First-principles data

| crystal | case | theory | remark | result |
|---|---|---|---|---|
| wz-AlN with a cation-site Sc concentration of 16.7% | (0001) film at +1% biaxial strain, one quasi-random Al40Sc8N48 cell, single domain | DFT-PBEsol | not checked against measurements | piezoelectric coefficient e33 2.39 C/m²; piezoelectric coefficient e31 -0.69 C/m²; piezoelectric coefficient e15 -0.24 C/m²; clamped-film piezoelectric coefficient e31,f -1.94 C/m² |
| Mg and Ti co-doped wurtzite Al0.67Sc0.33N (2.08% and 2.08% of cation sites, respectively) | stress-free, one quasi-random Al30Sc16TiMgN48 cell, single domain | DFT (LDA) | not checked against measurements | piezoelectric coefficient e33 3.03 C/m²; piezoelectric coefficient e31 -0.81 C/m²; piezoelectric coefficient e15 -0.24 C/m²; clamped-film piezoelectric coefficient e31,f -3.27 C/m² |
| polar Pca2₁ phase of HfO2 with 6.25 cat.% In and 6.25 cat.% Nb | stress-free, one quasi-random Hf28In2Nb2O64 cell, single domain, axis 1 the long one and 3 along the polarization as counted from fluorite | DFT (r2SCAN) | not checked against measurements | piezoelectric coefficient e33 -1.34 C/m²; piezoelectric coefficient e31 -2.23 C/m²; piezoelectric coefficient e32 -1.53 C/m²; piezoelectric coefficient e15 -0.34 C/m²; piezoelectric coefficient e24 0.65 C/m² |
| wurtzite AlN with Mg on 12.5% of the cation sites and Mo on 4.17% of the cation sites | stress-free, one quasi-random Al40Mg6Mo2N48 cell, single domain | r²SCAN+rVV10 | not checked against measurements | piezoelectric coefficient e33 1.87 C/m²; piezoelectric coefficient e31 -0.60 C/m²; piezoelectric coefficient e15 -0.27 C/m²; clamped-film piezoelectric coefficient e31,f -1.30 C/m² |